Simulation summary

orthorhombic NbMo₃S₈ in Pmm2
functional: r2SCAN+D3(BJ)
E_form: -1.11 eV per atom